HSEsol run on Ge2SiN4 (#160), chromium substituting for germanium (CrGe) (4-fold site), 1/8 substitution finished: calculated largest eigenvalue gap in the neighborhood of the Fermi level = 2.024 eV, calculated energy of the lowest unoccupied state relative to the highest occupied state = 2.024 eV, M_tot per cell = 2 μB, largest atomic spin magnetic moment = 1.959 μB
HSE06@PBE run on matlockite-type SrFCl (P4/nmm), Se substituting for Cl, 1 in 8 finished: calculated largest eigenvalue gap in the neighborhood of the Fermi level = 4.144 eV, calculated energy of the lowest unoccupied state relative to the highest occupied state = 1.548 eV, M_tot per cell = 1 μB, largest atomic spin magnetic moment = 0.345 μB